Relaxed structures from a DFT study of these cases:
- B on Si's site with added H near the interface of SiO2 on Si(001) (model 3)
- B on Si's site near the interface of SiO2 on Si(001) (model 3)

They can include metastable forms and reference structures, such as a clean host or a free molecule. Learned potentials proposed many of the starting structures, and made any amorphous part.

A periodic cell (BH7O69Si132, charge -1, net moment 1 μB), relaxed in r2SCAN:
209
Lattice="10.8886 0 0 0 10.8886 0 0.5359 0.1607 30.0152" pbc="T T T"
O 2.809 8.181 0.15
O 8.316 2.692 0.244
Si 4.392 4.101 0.638
Si 1.655 7.09 0.612
Si 3.929 9.303 0.631
Si 1.282 1.275 0.725
Si 9.135 9.09 0.747
Si 7.244 1.551 0.776
Si 9.428 3.763 0.837
Si 7.447 7.366 0.774
Si 2.813 5.4 1.856
Si 2.825 0.02 1.976
Si 8.316 5.504 1.976
Si 0.085 8.194 1.972
Si 5.571 8.196 1.95
Si 5.665 2.755 2.054
Si 8.292 10.832 2.102
Si 10.925 2.605 2.183
Si 4.222 1.371 3.337
Si 1.483 4.073 3.331
Si 4.215 6.749 3.273
Si 6.97 4.141 3.402
Si 9.709 6.776 3.384
Si 1.449 9.552 3.354
Si 6.836 9.552 3.418
Si 9.622 1.252 3.528
Si 2.842 8.137 4.648
Si 2.849 2.723 4.703
Si 0.154 5.419 4.747
Si 5.546 5.444 4.73
Si 8.273 8.15 4.701
Si 5.525 0.026 4.776
Si 8.276 2.718 4.769
Si 0.135 10.829 4.826
Si 1.494 1.36 6.099
Si 6.906 1.371 6.131
Si 4.195 4.078 6.097
Si 9.663 4.06 6.101
Si 1.51 6.799 6.083
Si 6.922 6.795 6.082
Si 4.167 9.501 6.072
Si 9.622 9.478 6.127
Si 8.293 5.429 7.444
Si 5.548 8.148 7.429
Si 5.554 2.733 7.472
Si 11.001 2.696 7.46
Si 2.839 5.437 7.473
Si 11.009 8.128 7.457
Si 2.833 10.871 7.45
Si 8.273 10.868 7.476
Si 9.637 1.348 8.843
Si 4.191 1.357 8.799
Si 1.448 4.066 8.816
Si 6.939 4.081 8.828
Si 4.215 6.798 8.836
Si 9.659 6.771 8.825
Si 1.466 9.512 8.814
Si 6.901 9.483 8.813
Si 5.54 10.881 10.135
Si 2.833 2.717 10.155
Si 8.292 2.731 10.213
Si 10.985 5.403 10.205
Si 5.603 5.451 10.195
Si 8.272 8.11 10.168
Si 2.835 8.168 10.185
Si 11.006 10.866 10.19
Si 6.879 1.335 11.494
Si 1.5 1.352 11.529
Si 4.203 4.079 11.492
Si 1.5 6.756 11.534
Si 9.617 9.486 11.512
Si 4.188 9.57 11.534
Si 9.614 4.101 11.632
Si 6.975 6.754 11.616
Si 5.388 2.567 12.772
Si 10.953 8.072 12.839
Si 5.587 8.213 12.825
Si 8.233 10.864 12.831
Si 11.051 2.716 12.874
Si 2.938 5.457 12.906
Si 2.836 10.912 12.947
Si 8.231 5.367 13.124
H 6.297 3.69 13.943
Si 9.548 1.401 14.111
Si 1.417 9.433 14.125
Si 1.575 4.069 14.228
Si 4.356 6.854 14.241
Si 9.664 6.792 14.347
Si 6.894 9.536 14.257
Si 4.171 1.384 14.387
B 7.181 4.375 14.584
Si 10.879 10.795 15.367
Si 8.304 2.892 15.491
Si 2.853 8.187 15.5
Si 11.131 5.409 15.605
Si 5.941 5.676 15.613
Si 8.278 8.226 15.657
Si 5.611 10.937 15.675
Si 3.074 3.007 15.755
O 1.089 0.898 16.084
Si 10.118 3.66 16.779
Si 4.301 4.661 16.835
Si 7.301 1.256 16.882
Si 1.838 6.587 16.874
Si 4.026 9.654 16.876
Si 9.414 9.813 16.893
Si 0.839 2.03 17.218
O 2.354 2.633 17.241
Si 6.915 7.147 17.249
O 8.387 0.118 17.395
O 3.097 5.66 17.385
H 3.109 10.576 17.605
O 6.771 2.028 18.231
O 5.027 4.038 18.162
H 9.771 4.045 18.164
O 1.104 7.234 18.187
O 10.013 9.045 18.229
Si 5.395 8.552 18.37
O 0.343 1.227 18.543
Si 6.334 3.439 18.883
O 7.58 4.487 18.919
O 9.58 6.478 18.947
Si 10.643 7.713 18.924
Si 8.001 6.061 19.116
O 6.011 9.83 19.239
O 4.775 7.543 19.53
Si 10.935 1.249 20.122
O 5.87 3.149 20.395
O 11.074 8.145 20.43
O 9.345 1.186 20.494
O 4.683 0.807 20.748
O 0.674 2.618 20.68
O 7.74 6.345 20.721
Si 5.669 10.417 20.71
O 0.715 10.793 20.755
O 3.272 2.973 21.007
Si 4.579 7.69 21.131
Si 4.738 2.357 21.219
O 1.609 4.979 21.398
Si 10.949 9.446 21.378
O 7.05 10.909 21.372
O 3.056 7.284 21.497
O 4.937 9.223 21.543
Si 8.611 0.257 21.611
Si 1.798 3.358 21.558
O 9.365 9.713 21.628
O 5.532 6.701 21.981
Si 7.028 6.125 22.16
Si 2.349 6.085 22.316
O 6.994 4.568 22.639
O 5.22 2.527 22.763
O 0.788 9.17 22.788
O 8.769 0.956 23.057
O 1.542 2.842 23.068
O 3.488 5.253 23.115
O 1.358 6.698 23.432
O 7.735 6.968 23.357
Si 6.215 3.504 23.591
H 2.005 3.254 23.805
Si 0.679 8.065 23.955
O 10.039 7.737 24.283
O 7.223 2.563 24.437
Si 8.098 1.202 24.495
O 5.347 4.354 24.667
Si 3.929 5.116 24.651
Si 8.592 7.214 24.703
O 7.185 10.8 24.915
O 2.751 4.207 25.313
O 4.049 6.567 25.337
O 1.381 8.62 25.284
O 9.317 1.422 25.535
O 8.72 5.809 25.52
O 7.959 8.362 25.667
O 5.44 8.821 25.725
Si 6.886 9.552 25.917
H 2.84 10.6 25.882
O 0.758 2.682 26.155
Si 4.547 7.654 26.431
Si 2.152 9.434 26.446
Si 10.158 2.225 26.648
Si 2.036 3.559 26.61
O 9.358 3.601 26.986
Si 8.969 5.181 26.993
O 3.254 8.394 27.069
O 3.12 2.604 27.327
O 5.292 4.139 27.42
O 6.929 10.174 27.42
O 5.404 6.823 27.538
O 1.629 4.768 27.592
O 1.093 9.949 27.559
O 5.371 1.431 27.743
O 10.185 6.019 27.693
O 7.603 5.348 27.833
O 10.358 1.184 27.882
Si 4.567 2.806 28.015
Si 6.02 5.431 28.106
Si 6.15 0.214 28.495
Si 0.575 5.514 28.563
Si 11.02 10.757 28.582
O 9.909 9.733 29.182
O 1.375 6.712 29.292
O 5.096 10.17 29.3
H 7.694 7.292 29.355
O 7.213 0.91 29.483
O 4.404 3.103 29.598
O 10.901 4.433 29.613
H 2.337 2.374 29.741
O 5.758 5.341 29.709
O 0.954 0.324 29.892

A periodic cell (BH7O69Si132, charge -2), relaxed in r2SCAN:
209
Lattice="10.8886 0 0 0 10.8886 0 0.5359 0.1607 30.0152" pbc="T T T"
O 2.81 8.181 0.148
O 8.318 2.69 0.241
Si 1.659 7.091 0.631
Si 3.928 9.299 0.648
Si 1.292 1.28 0.746
Si 4.398 4.1 0.658
Si 7.249 1.554 0.796
Si 7.456 7.368 0.799
Si 9.138 9.089 0.77
Si 9.429 3.755 0.855
Si 2.817 5.4 1.866
Si 2.831 0.017 1.987
Si 8.326 5.501 1.988
Si 0.086 8.196 1.984
Si 5.572 8.198 1.959
Si 5.672 2.754 2.067
Si 8.295 10.832 2.114
Si 10.921 2.595 2.196
Si 4.226 1.371 3.346
Si 1.486 4.066 3.336
Si 4.218 6.751 3.283
Si 6.976 4.143 3.417
Si 9.716 6.775 3.394
Si 6.838 9.55 3.429
Si 1.453 9.55 3.367
Si 9.62 1.25 3.545
Si 2.848 8.134 4.648
Si 2.856 2.72 4.701
Si 0.159 5.413 4.742
Si 5.547 5.45 4.732
Si 8.278 8.148 4.691
Si 5.527 0.028 4.778
Si 8.278 2.719 4.769
Si 0.137 10.826 4.83
Si 1.499 1.36 6.098
Si 6.907 1.374 6.132
Si 4.196 4.079 6.094
Si 9.669 4.056 6.098
Si 1.513 6.797 6.078
Si 6.924 6.805 6.08
Si 4.167 9.502 6.072
Si 9.621 9.473 6.124
Si 11.001 2.693 7.45
Si 8.299 5.432 7.43
Si 5.548 8.147 7.417
Si 11.009 8.123 7.44
Si 2.838 10.874 7.442
Si 5.551 2.732 7.46
Si 2.842 5.438 7.462
Si 8.276 10.868 7.462
Si 9.636 1.348 8.828
Si 4.193 1.362 8.795
Si 1.444 4.069 8.809
Si 6.941 4.081 8.81
Si 4.216 6.799 8.822
Si 9.662 6.772 8.811
Si 1.467 9.509 8.798
Si 6.907 9.479 8.804
Si 2.838 2.72 10.141
Si 8.277 8.109 10.146
Si 5.546 10.891 10.124
Si 8.296 2.733 10.189
Si 10.983 5.407 10.185
Si 5.606 5.455 10.172
Si 2.838 8.169 10.166
Si 11.004 10.866 10.169
Si 6.886 1.345 11.482
Si 1.498 1.354 11.507
Si 4.209 4.083 11.473
Si 1.5 6.759 11.515
Si 9.618 9.485 11.493
Si 4.19 9.574 11.514
Si 9.614 4.102 11.609
Si 6.977 6.757 11.593
Si 5.371 2.553 12.746
Si 11.048 2.717 12.848
Si 10.95 8.07 12.816
Si 5.587 8.211 12.799
Si 8.239 10.864 12.809
Si 2.941 5.461 12.883
Si 2.835 10.914 12.92
Si 8.229 5.366 13.095
H 6.286 3.673 13.909
Si 9.552 1.399 14.089
Si 1.413 9.434 14.103
Si 1.576 4.067 14.201
Si 4.355 6.857 14.218
Si 6.893 9.535 14.234
Si 9.66 6.788 14.324
Si 4.162 1.378 14.369
B 7.175 4.365 14.55
Si 10.874 10.792 15.347
Si 8.298 2.884 15.462
Si 2.85 8.187 15.478
Si 11.131 5.406 15.578
Si 5.934 5.669 15.584
Si 8.272 8.222 15.635
Si 3.068 3.004 15.733
Si 5.608 10.935 15.655
O 1.081 0.882 16.089
Si 10.11 3.66 16.75
Si 4.297 4.656 16.809
Si 1.837 6.582 16.848
Si 7.298 1.253 16.859
Si 4.026 9.649 16.858
Si 9.406 9.809 16.869
Si 0.83 2.033 17.201
O 2.344 2.637 17.223
Si 6.91 7.139 17.227
O 8.383 0.116 17.382
O 3.096 5.657 17.367
H 3.114 10.567 17.6
O 5.024 4.04 18.144
H 9.763 4.046 18.135
O 6.771 2.027 18.212
O 1.101 7.226 18.167
O 10.01 9.044 18.21
Si 5.393 8.543 18.352
O 0.339 1.249 18.543
Si 6.33 3.437 18.862
O 7.577 4.485 18.914
O 9.577 6.477 18.937
Si 10.641 7.711 18.899
Si 7.996 6.061 19.1
O 6.011 9.82 19.23
O 4.775 7.539 19.524
Si 10.932 1.253 20.118
O 5.865 3.146 20.377
O 11.076 8.144 20.407
O 9.342 1.189 20.496
O 4.683 0.802 20.738
O 0.67 2.614 20.7
O 7.743 6.342 20.712
Si 5.669 10.411 20.697
O 0.711 10.792 20.743
O 3.271 2.966 21.007
Si 4.584 7.686 21.123
Si 4.74 2.353 21.206
O 1.613 4.973 21.409
Si 10.946 9.44 21.358
O 7.048 10.907 21.363
O 3.062 7.277 21.497
O 4.936 9.221 21.536
Si 8.61 0.25 21.605
Si 1.801 3.352 21.568
O 9.362 9.705 21.608
O 5.539 6.702 21.978
Si 7.035 6.124 22.153
Si 2.354 6.083 22.322
O 6.996 4.566 22.631
O 5.227 2.523 22.749
O 0.783 9.165 22.77
O 8.77 0.934 23.057
O 1.555 2.836 23.079
O 3.492 5.252 23.123
O 1.361 6.701 23.432
O 7.746 6.962 23.353
Si 6.22 3.499 23.582
H 2.01 3.254 23.818
Si 0.681 8.072 23.949
O 10.043 7.745 24.283
O 7.23 2.557 24.422
Si 8.104 1.195 24.497
O 5.351 4.342 24.662
Si 3.936 5.11 24.66
Si 8.598 7.213 24.705
O 7.187 10.799 24.925
O 2.756 4.206 25.322
O 4.065 6.563 25.339
O 1.393 8.639 25.266
O 9.327 1.425 25.528
O 8.733 5.811 25.521
O 7.958 8.362 25.664
O 5.442 8.82 25.738
Si 6.887 9.552 25.932
H 2.854 10.599 25.9
O 0.765 2.68 26.16
Si 4.551 7.648 26.442
Si 2.154 9.434 26.451
Si 2.042 3.558 26.624
Si 10.164 2.223 26.652
O 9.361 3.6 26.978
Si 8.978 5.181 26.999
O 3.247 8.382 27.066
O 3.13 2.602 27.333
O 5.298 4.137 27.423
O 6.934 10.176 27.43
O 5.406 6.818 27.547
O 1.631 4.767 27.6
O 1.083 9.944 27.55
O 10.195 6.015 27.695
O 5.376 1.427 27.751
O 7.606 5.349 27.826
O 10.358 1.177 27.877
Si 4.576 2.804 28.029
Si 6.026 5.426 28.12
Si 6.152 0.212 28.516
Si 0.579 5.51 28.582
Si 11.027 10.757 28.592
O 9.921 9.739 29.2
O 1.381 6.707 29.304
O 5.096 10.163 29.307
H 7.701 7.282 29.38
O 7.215 0.911 29.497
O 4.413 3.106 29.605
O 10.896 4.425 29.618
O 5.77 5.334 29.718
H 2.351 2.397 29.781
O 0.988 0.337 29.872

A periodic cell (BH7O69Si132, charge -2), relaxed in r2SCAN:
209
Lattice="10.8886 0 0 0 10.8886 0 0.5359 0.1607 30.0152" pbc="T T T"
O 2.818 8.19 0.145
O 8.326 2.701 0.24
Si 4.413 4.105 0.642
Si 1.667 7.097 0.616
Si 3.937 9.311 0.636
Si 1.299 1.286 0.726
Si 7.256 1.56 0.782
Si 9.437 3.77 0.841
Si 7.462 7.379 0.779
Si 9.154 9.1 0.757
Si 2.828 5.406 1.855
Si 2.837 0.03 1.982
Si 8.331 5.515 1.981
Si 0.102 8.203 1.982
Si 5.584 8.208 1.953
Si 5.686 2.768 2.066
Si 8.307 10.843 2.108
Si 0.046 2.61 2.183
Si 4.237 1.385 3.34
Si 1.496 4.082 3.33
Si 4.228 6.76 3.276
Si 6.991 4.159 3.417
Si 9.722 6.787 3.392
Si 1.464 9.565 3.366
Si 6.848 9.564 3.424
Si 9.635 1.264 3.537
Si 2.866 2.738 4.705
Si 5.561 5.466 4.741
Si 2.86 8.149 4.657
Si 8.285 8.164 4.71
Si 5.541 0.041 4.781
Si 8.298 2.732 4.784
Si 0.171 5.428 4.752
Si 0.152 10.847 4.838
Si 1.516 1.38 6.109
Si 6.921 1.386 6.141
Si 4.21 4.094 6.103
Si 9.691 4.072 6.12
Si 1.524 6.811 6.089
Si 6.933 6.819 6.103
Si 4.185 9.518 6.081
Si 9.633 9.494 6.134
Si 8.3 5.434 7.45
Si 0.15 2.713 7.488
Si 5.567 2.748 7.484
Si 2.859 5.456 7.481
Si 11.02 8.141 7.461
Si 5.569 8.191 7.46
Si 2.853 10.889 7.459
Si 8.29 10.889 7.491
Si 4.218 1.362 8.817
Si 1.498 4.08 8.85
Si 6.958 4.084 8.843
Si 4.226 6.826 8.84
Si 9.664 6.779 8.819
Si 1.478 9.531 8.813
Si 9.653 1.372 8.854
Si 6.906 9.546 8.857
Si 5.595 0.085 10.215
Si 2.894 2.731 10.193
Si 8.273 2.7 10.238
Si 10.995 5.417 10.201
Si 5.599 5.458 10.186
Si 8.28 8.126 10.164
Si 2.84 8.195 10.189
Si 11.02 10.879 10.194
Si 1.52 1.365 11.532
Si 1.487 6.785 11.526
Si 9.618 9.498 11.507
Si 4.203 9.603 11.525
Si 4.264 4.101 11.556
Si 9.617 4.097 11.602
Si 6.97 6.766 11.596
Si 6.81 1.504 11.668
Si 10.935 8.077 12.829
Si 5.574 8.216 12.818
Si 8.202 10.876 12.773
Si 11.049 2.722 12.868
Si 2.913 5.468 12.884
Si 2.874 10.948 12.956
Si 8.174 5.309 13.082
Si 5.481 3.137 13.345
Si 9.55 1.357 14.067
Si 1.428 9.444 14.103
H 4.357 4.028 14.156
Si 1.578 4.073 14.214
Si 4.323 6.847 14.212
Si 6.897 9.534 14.232
Si 9.623 6.759 14.315
Si 4.222 1.432 14.412
B 7.005 4.185 14.361
Si 10.867 10.77 15.347
Si 8.217 2.827 15.363
Si 5.875 5.564 15.51
Si 2.833 8.177 15.484
Si 11.097 5.393 15.572
Si 8.247 8.191 15.633
Si 5.589 10.894 15.663
Si 3.051 3.003 15.771
O 1.056 0.859 16.11
Si 10.017 3.635 16.674
Si 7.272 1.225 16.833
Si 4.261 4.644 16.838
Si 1.809 6.573 16.848
Si 4.014 9.618 16.877
Si 9.383 9.784 16.862
Si 0.757 2.034 17.183
O 2.248 2.67 17.245
Si 6.881 7.058 17.182
O 8.376 0.108 17.367
O 3.082 5.68 17.385
H 3.12 10.545 17.63
H 9.661 4.019 18.057
O 6.748 2.033 18.171
O 5.02 4.087 18.187
O 1.077 7.227 18.164
O 9.98 9.034 18.216
Si 5.391 8.485 18.338
O 11.142 1.263 18.529
Si 6.319 3.427 18.862
O 9.559 6.459 18.936
Si 10.614 7.699 18.896
O 7.575 4.458 18.954
Si 7.977 6.043 19.087
O 6.015 9.762 19.228
O 4.782 7.487 19.523
Si 10.889 1.243 20.105
O 5.86 3.091 20.372
O 11.051 8.124 20.408
O 9.305 1.175 20.503
O 4.668 0.759 20.732
O 0.646 2.588 20.704
O 7.716 6.351 20.701
Si 5.656 10.368 20.684
O 0.679 10.778 20.715
O 3.257 2.927 21.01
Si 4.571 7.65 21.114
Si 4.728 2.311 21.198
Si 10.928 9.429 21.344
O 1.598 4.943 21.396
O 7.025 10.87 21.373
O 3.043 7.251 21.478
O 4.918 9.184 21.529
Si 8.585 0.228 21.606
Si 1.786 3.321 21.559
O 9.347 9.689 21.62
O 5.515 6.673 21.992
Si 7.019 6.109 22.138
Si 2.331 6.061 22.301
O 6.991 4.548 22.614
O 5.217 2.496 22.744
O 0.781 9.162 22.754
O 8.753 0.92 23.056
O 1.541 2.821 23.079
O 3.467 5.236 23.113
O 7.731 6.944 23.345
O 1.338 6.685 23.411
Si 6.209 3.484 23.562
H 2.014 3.241 23.804
Si 0.671 8.063 23.924
O 10.03 7.75 24.267
O 7.219 2.554 24.421
Si 8.095 1.195 24.491
O 5.345 4.336 24.642
Si 3.932 5.106 24.64
Si 8.589 7.208 24.685
O 7.182 10.8 24.934
O 1.383 8.619 25.25
O 2.76 4.204 25.321
O 4.066 6.559 25.323
O 9.322 1.432 25.522
O 8.739 5.808 25.509
O 7.947 8.35 25.655
O 5.434 8.825 25.734
Si 6.885 9.546 25.925
H 2.847 10.586 25.869
O 0.767 2.682 26.164
Si 4.545 7.646 26.424
Si 2.147 9.423 26.423
Si 10.162 2.227 26.642
Si 2.047 3.559 26.618
O 9.364 3.605 26.981
Si 8.982 5.186 26.985
O 3.239 8.376 27.051
O 3.133 2.605 27.336
O 5.307 4.138 27.413
O 6.94 10.163 27.43
O 5.401 6.82 27.535
O 1.083 9.944 27.53
O 1.641 4.771 27.596
O 5.388 1.429 27.733
O 10.199 6.022 27.685
O 7.612 5.362 27.818
O 10.355 1.18 27.87
Si 4.586 2.805 28.015
Si 6.03 5.433 28.101
Si 6.161 0.215 28.5
Si 0.585 5.519 28.566
Si 11.035 10.761 28.571
O 9.931 9.743 29.189
O 1.382 6.719 29.294
O 5.099 10.179 29.299
H 7.712 7.309 29.357
O 7.221 0.917 29.486
O 4.438 3.1 29.598
O 10.905 4.437 29.609
O 5.776 5.343 29.703
H 2.363 2.404 29.764
O 0.999 0.342 29.852

A periodic cell (BH7O69Si132, charge -2), relaxed in r2SCAN:
209
Lattice="10.8886 0 0 0 10.8886 0 0.5359 0.1607 30.0152" pbc="T T T"
O 2.808 8.205 0.149
O 8.315 2.714 0.25
Si 1.656 7.115 0.631
Si 3.929 9.323 0.649
Si 1.298 1.31 0.743
Si 4.405 4.115 0.661
Si 7.25 1.574 0.803
Si 7.46 7.397 0.804
Si 9.146 9.114 0.778
Si 9.425 3.782 0.859
Si 2.818 5.421 1.862
Si 2.833 0.046 1.989
Si 8.327 5.531 1.994
Si 0.091 8.222 1.994
Si 5.574 8.229 1.964
Si 5.68 2.787 2.083
Si 8.301 10.856 2.12
Si 10.923 2.622 2.193
Si 1.484 4.096 3.337
Si 4.215 6.782 3.282
Si 4.224 1.405 3.352
Si 6.979 4.189 3.431
Si 9.712 6.808 3.404
Si 1.455 9.585 3.372
Si 6.836 9.585 3.434
Si 9.621 1.283 3.549
Si 2.852 8.171 4.65
Si 2.853 2.759 4.706
Si 0.161 5.444 4.748
Si 5.547 5.496 4.744
Si 8.276 8.187 4.7
Si 5.527 0.063 4.781
Si 8.288 2.76 4.776
Si 0.141 10.865 4.836
Si 1.502 1.398 6.111
Si 6.912 1.415 6.128
Si 4.197 4.119 6.097
Si 9.68 4.092 6.117
Si 1.516 6.831 6.079
Si 6.925 6.854 6.105
Si 4.17 9.539 6.079
Si 9.623 9.511 6.129
Si 8.293 5.462 7.435
Si 11.012 8.158 7.444
Si 0.136 2.737 7.481
Si 5.558 2.775 7.463
Si 2.847 5.477 7.468
Si 5.556 8.224 7.458
Si 2.839 10.904 7.453
Si 8.283 10.921 7.463
Si 4.198 1.401 8.793
Si 9.646 1.382 8.844
Si 1.482 4.108 8.84
Si 6.937 4.12 8.824
Si 4.21 6.849 8.828
Si 9.655 6.804 8.806
Si 1.464 9.543 8.807
Si 6.902 9.597 8.841
Si 8.276 8.173 10.124
Si 5.546 0.109 10.19
Si 2.877 2.756 10.174
Si 8.285 2.752 10.198
Si 10.981 5.44 10.188
Si 5.583 5.488 10.168
Si 2.83 8.209 10.177
Si 11.01 10.893 10.184
Si 1.523 1.374 11.512
Si 4.26 4.11 11.54
Si 1.481 6.791 11.516
Si 6.961 6.824 11.538
Si 9.616 9.51 11.5
Si 4.181 9.625 11.516
Si 6.859 1.489 11.603
Si 9.61 4.12 11.595
Si 11.052 2.729 12.837
Si 10.938 8.088 12.834
Si 5.567 8.247 12.792
Si 8.203 10.869 12.793
Si 2.867 0.072 12.949
Si 2.898 5.471 12.869
Si 8.156 5.393 12.993
Si 5.658 2.988 13.061
Si 9.647 1.28 14.037
B 6.766 4.409 14.13
Si 1.433 9.443 14.122
Si 1.573 4.05 14.218
Si 4.263 6.918 14.177
Si 6.893 9.534 14.242
Si 4.271 1.479 14.341
Si 9.623 6.746 14.3
H 7.48 3.67 14.965
Si 5.795 5.67 15.426
Si 10.879 10.733 15.38
Si 2.816 8.198 15.498
Si 8.576 2.507 15.634
Si 11.114 5.394 15.575
Si 8.263 8.171 15.621
Si 3.073 2.959 15.735
Si 5.604 10.931 15.657
O 1.073 0.848 16.108
Si 10.204 3.641 16.829
Si 4.275 4.634 16.751
Si 1.832 6.556 16.857
Si 4.025 9.641 16.86
Si 9.405 9.713 16.897
Si 7.31 1.083 16.961
Si 0.885 1.986 17.24
O 2.415 2.543 17.244
Si 6.879 7.047 17.159
O 3.093 5.626 17.358
O 8.317 10.79 17.523
H 3.141 10.549 17.645
O 5.087 4.019 18.037
O 6.777 1.955 18.249
H 9.784 3.987 18.2
O 1.121 7.129 18.22
O 10.068 8.958 18.206
Si 5.387 8.48 18.32
O 0.372 1.202 18.572
Si 6.33 3.395 18.834
O 7.595 4.418 18.911
O 9.563 6.417 18.93
Si 10.653 7.627 18.924
Si 7.98 6.005 19.071
O 6.018 9.745 19.212
O 4.755 7.486 19.495
Si 10.928 1.188 20.138
O 5.798 3.155 20.335
O 11.06 8.065 20.439
O 9.332 1.109 20.481
O 4.704 0.769 20.693
O 7.705 6.316 20.677
Si 5.663 10.357 20.668
O 0.637 2.546 20.757
O 0.704 10.721 20.752
O 3.237 2.889 21.023
Si 4.554 7.645 21.093
Si 4.726 2.314 21.184
O 1.596 4.914 21.425
Si 10.94 9.374 21.374
O 7.04 10.829 21.358
O 3.035 7.223 21.469
O 4.891 9.185 21.499
Si 8.6 0.183 21.602
Si 1.78 3.293 21.601
O 9.356 9.641 21.629
O 5.516 6.68 21.961
Si 7.013 6.102 22.127
Si 2.343 6.037 22.318
O 6.98 4.543 22.602
O 5.241 2.481 22.719
O 0.787 9.118 22.784
O 8.764 0.894 23.041
O 1.554 2.8 23.122
O 3.494 5.222 23.115
O 7.723 6.937 23.333
O 1.363 6.656 23.44
Si 6.217 3.47 23.556
H 2.003 3.241 23.851
Si 0.671 8.02 23.958
O 10.027 7.693 24.261
O 7.242 2.544 24.395
Si 8.117 1.185 24.483
O 5.347 4.302 24.645
Si 3.947 5.097 24.651
Si 8.573 7.19 24.687
O 7.199 10.799 24.935
O 2.76 4.221 25.335
O 4.104 6.555 25.317
O 1.356 8.582 25.291
O 9.35 1.434 25.499
O 8.698 5.794 25.516
O 7.952 8.352 25.645
O 5.443 8.831 25.742
Si 6.894 9.55 25.936
H 2.834 10.555 25.853
O 0.774 2.698 26.173
Si 4.561 7.643 26.431
Si 2.142 9.403 26.443
Si 10.17 2.227 26.64
Si 2.053 3.57 26.64
O 9.354 3.595 26.973
Si 8.977 5.178 26.993
O 3.247 8.358 27.052
O 3.144 2.611 27.34
O 5.316 4.144 27.423
O 6.946 10.173 27.436
O 5.421 6.822 27.538
O 1.651 4.775 27.625
O 1.095 9.941 27.552
O 5.394 1.435 27.742
O 10.21 6.016 27.66
O 7.623 5.356 27.848
O 10.359 1.173 27.858
Si 4.594 2.811 28.029
Si 6.039 5.435 28.123
Si 6.164 0.22 28.515
Si 0.58 5.53 28.579
Si 11.041 10.767 28.586
O 9.936 9.757 29.207
O 1.369 6.735 29.305
O 5.098 10.181 29.305
H 7.702 7.315 29.386
O 7.215 0.927 29.506
O 4.441 3.109 29.608
O 10.879 4.457 29.617
O 5.77 5.352 29.719
H 2.361 2.44 29.792
O 1.007 0.371 29.853
